{"formula": "CH₂CO(a) → CHCO(a) + H(a) on the Pt(111) facet", "xc": "r²SCAN+rVV10//rev-vdW-DF2", "remark": "not checked against measurements", "ΔE_r (each adsorbed species calculated separately) [eV]": -0.18}
{"formula": "the reaction Mo(CH3NCH2)* → Mo* + CH3NCH2* on Mo(111)", "xc": "optB88-vdW//rev-vdW-DF2", "remark": "this method puts whole depositions too far uphill", "ΔE_r (each adsorbed species calculated separately) [eV]": -0.06}
{"formula": "reaction Rh(C2H4)2(acac)* → Rh(C2H4)(acac)* + C2H4* on Rh(211)", "case": "acac: acetylacetonate", "xc": "rev-vdW-DF2", "remark": "this method puts whole depositions too far uphill", "ΔE_r (each adsorbed species calculated separately) [eV]": -1.49}
{"formula": "clean (110) facet of W", "case": "reaction HfCp(NMe2)3 → C11H22HfN3* + H* (by C-H scission; HfCp(NMe2)3 = (cyclopentadienyl)tris(dimethylamido)hafnium) at a full inhibitor layer of benzotriazole (bound by benzotriazole → C6H5N3*; 2.0 per nm²), slab cell with a surface area of 1.48 nm²", "xc": "optB88-vdW//r²SCAN+rVV10", "remark": "not checked against measurements; a product has no bond to the surface, and might desorb", "reaction energy from the separated reactants to the adsorbed products [eV]": -0.57}
{"formula": "phosphorus-doped oxide (PSG) with 1 P per 8 Si (Si₃₂P₄O₇₄ cell)", "case": "reaction Si-O + NH3 → Si-NH2 + H-O of one molecule with one Si-O bond, lowest located in a site search for this bond type", "xc": "r²SCAN on r²SCAN+rVV10 geometries", "remark": "the same calculation in r2SCAN+rVV10 missed its lab check on reaction energies; the glass is a bond-switching model", "net reaction energy E_rxn (reference: molecule in vacuum and empty glass matrix, negative values favorable) [eV]": -0.06}
{"formula": "biaxially strained (−1.5%) clean Si(001)-(2×1)", "case": "reaction In (second layer) + Si (top layer) → In (top layer) + Si (second layer) (direct exchange between the top two layers; the two bonded atoms swap places directly, with no adatom or vacancy to help), lateral cell area of 2.29 nm²", "xc": "rev-vdW-DF2//r²SCAN+rVV10", "remark": "not checked against measurements; its electronic state is in doubt; the surface rearranged as it relaxed", "net energy change on reaction, ΔE [eV]": -0.78}
{"formula": "breakdown of SiH(CH₃)₃ already adsorbed on iridium (111) into SiH(CH₃)₂* and CH₃*", "xc": "RPBE//rev-vdW-DF2", "remark": "not checked against measurements", "ΔE_r (each adsorbed species calculated separately) [eV]": -0.48}
{"formula": "HN(CH₃)₂* decomposition to N(CH₃)₂* + H* on the Si termination of C49-TiSi₂(021) in the a < c < b cell setting", "xc": "rev-vdW-DF2", "remark": "not checked against measurements", "ΔE_r (each adsorbed species calculated separately) [eV]": -0.52}
{"formula": "otherwise chlorine-terminated Si(001)-2×1 surface", "case": "reaction CH3* + H* → CH4(g) (recombinative desorption) at the two atoms of one dimer (Si-CH3 and Si-H), lateral cell size 2.36 nm²", "xc": "HSE06-D3(BJ)//r²SCAN+rVV10", "remark": "not checked against measurements; the reference surface relaxed to a lower form", "energy of the separated products relative to the initial state [eV]": 2.12, "reaction energy (to the adsorbed products, before desorption) [eV]": 1.88, "desorption energy of the gas-phase product [eV]": 0.25}
{"formula": "reaction Ru(Me-amd)2(CO)2* + H* → Ru(Me-amd)(CO)2* + HMe-amd* on Ru(10-11)", "case": "HMe-amd: N,N'-dimethylacetamidine, Me-amd: N,N'-dimethylacetamidinate", "xc": "RPBE//rev-vdW-DF2", "remark": "this method puts whole depositions too far uphill", "ΔE_r (each adsorbed species calculated separately) [eV]": -1.07}
{"formula": "OSG (SiCOH) with one methyl group per Si atom (modeled as Si₂₂C₂₂O₃₃H₆₆)", "case": "reaction Si-CH3 + HCl → Si-Cl + CH4 of one molecule with one Si-CH3 bond, mean of representative bonds, n = 3", "xc": "r²SCAN+rVV10", "remark": "this method missed its lab check on reaction energies; the glass is a bond-switching model", "reaction energy E_rxn (w.r.t. the isolated molecule and bare glass, by-product outgassed, negative if downhill) [eV]": -1.11}
{"formula": "amorphous SiO₂ with 4.1 OH per 100 Å² of surface", "case": "reaction O-H* + HfCp(NMe2)3 → O-Hf(C5H5)(NMe2)2* + HNMe2 (HfCp(NMe2)3 = (cyclopentadienyl)tris(dimethylamido)hafnium) at a full inhibitor layer of butanoic acid (bound by nPrCOOH + OH* → C4H7O2* + H2O; 3.4 per nm²), less one molecule per cell,, slab cell with a surface area of 1.45 nm²", "xc": "r²SCAN+rVV10", "remark": "not checked against measurements; one patch of a glass that a learned potential made; the slab has a lower form", "reaction energy from the separated reactants to the adsorbed products [eV]": -2.19}